Calculated properties

| formula | system | functional | remark | result |
|---|---|---|---|---|
| GaP (space group F-43m) doped with 3.9×10²⁰ cm⁻³ Te occupying 1.56% of the P sublattice | regularly spaced neutral dopants, constrained to the pristine r2SCAN cell, no SO coupling | TASK on r²SCAN geometries | not checked against measurements; the sampled k-points may miss some valleys | Fermi level position with respect to the conduction band edge (EF − Ec) 0.145 eV |
| GaSb (space group F-43m) doped with 5.5×10²⁰ cm⁻³ Sn occupying 3.12% of the Ga sublattice | periodically repeated neutral impurity, at the pure host's r2SCAN+rVV10 lattice constants, SOC not included | TASK on r²SCAN geometries | not checked against measurements; the sampled k-points may miss some valleys | EF − EC (undoped host with the same number of electrons in jellium) 0.540 eV |
| InGaZnO4 (R3m) with [La_Zn] = 7.7×10²⁰ cm⁻³ (6.25% of all Zn sites) | crystal with separate Ga and Zn layers, neutral dopants in a periodic supercell, undoped r2SCAN lattice parameters, without SOC | TASK on r²SCAN geometries | not checked against measurements | Fermi level position with respect to the conduction band edge (EF − Ec) 0.902 eV |
| 2H-phase MoTe2 (P63/mmc) with 1% I-for-Te substitution (dopant concentration 2.6×10²⁰ cm⁻³) | layered bulk, neutral dopants in a periodic supercell, undoped r2SCAN+rVV10 lattice parameters, without SOC | TASK on r²SCAN+rVV10 geometries | not checked against measurements | rigid-band Fermi level above the CBM of the pristine host at the same electron density 0.048 eV; rigid-band density of states at the Fermi level of the undoped host at the same electron concentration 1.1e+22 per eV per cm³ |